- ThBi intermetallic (Imma, No. 74): HSE06 hybrid DFT density of states within about 0.4 eV of the Fermi level 0.755 states/eV per atom
- CsCl-type IrAl, Pd_Ir, substitution level 1/16: PBEsol+DMFT largest lasting moment of a d shell in the paramagnet 0.038 μB, largest instantaneous moment of a d shell 0.694 μB
- SrAg3Al2 (P6/mmm), La substituting for Sr, 25% La: r2SCAN meta-GGA lattice constant a 5.796 Å, lattice constant c 4.240 Å, mean distance from the doped site to its 18 nearest neighbours 3.491 Å, change in volume per atom -0.451 %
- Y2Ge3N4O3 (P-421m): DFT (PBEsol) elastic constant C13 73.58 GPa, elastic constant C33 246.8 GPa, elastic constant C44 58.63 GPa, Poisson's ratio (Hill average) 0.283, longitudinal speed of sound in a polycrystal 6.590 km/s, transverse speed of sound in a polycrystal 3.625 km/s
- GeSi5 (0001) surface (R32, No. 155), 12.7 Å slab, dangling bonds saturated with H: DFT (PBEsol) theoretical band gap 0.60 eV
- hafnium tantalum carbide (Hf2Ta2C3) (P-1, No. 2): HSE12s density of states within about 0.4 eV of the Fermi level 0.233 states/eV per atom
- strontium tin oxide (Sr2SnO4) (Pbam, No. 55), V_Sr^{0}, cell size N_atoms = 28: r2SCAN+rVV10 net spin moment of the cell 2 μB, largest spin moment on one atom 0.535 μB
- 2H-NbSe2 (P63/mmc), Sc substituting for Nb, 12.5% Sc: HSE12s (remark: doubtful: the cells may differ in a second way, such as a distortion that only some of them made, so their differences needn't come from the stated change) density of states within about 0.4 eV of the Fermi level 0.344 states/eV per atom
- rhombohedral LaAlO3, B_Al, substitution level 1/8: r2SCAN meta-GGA (remark: doubtful) substitution energy 4.20 eV
- zirconium titanium niobium nitride (Zr2Ti2NbN5) (R-3m, No. 166), W_Nb, substitution level 1/4: r2SCAN meta-GGA density of states within about 0.4 eV of the Fermi level 0.399 states/eV per atom
- WSSe (Pnma, No. 62), 2D sheet, N = 3 layers: rev-vdW-DF2 ionization energy 5.10 eV
- Sn3SiGe4 (Pmm2), Sb substituting for Sn (next to 2 Ge and 2 Sn), 1 in 12: DFT (PBEsol) substitution energy 0.42 eV
- manganese ruthenium arsenide (MnRu2As) (Fm-3m, No. 225), V_Ru^{0}, cell size N_atoms = 32: r2SCAN meta-GGA mean outward shift of the defect site's first shell of neighbours -0.103 Å, largest shift of a host atom 0.168 Å
- Ag2CdSiTe4 (100) surface (I-42m, No. 121), 15.7-Å-thick slab: MS-PBEl (remark: doubtful: it includes the strain energy of another functional's geometry) surface energy 0.35 J/m²
- strontium indium phosphide (SrInP) (P4/nmm, No. 129), (100) face, 8.6-Å-thick slab: TM (remark: doubtful: it includes the strain energy of another functional's geometry) surface energy 0.82 J/m²
- CuInSTe (Cc, No. 9): r2SCAN meta-GGA formation energy -0.49 eV per atom